Calculated properties

yttrium zirconium oxide (Y3ZrO) (space group Pm-3m), Y(i)^{×} center, 40-atom cell, from the pure elements / DFT-HSE06 (remark: doubtful: it includes the strain energy of another functional's geometry) / energy of formation 3.76 eV
Ca3Pd2Au (space group Cmmm), neutral C interstitial, 24-atom cell, from the pure elements / r2SCAN+SOC (remark: doubtful: it includes the strain energy of another functional's geometry) / energy of formation 1.87 eV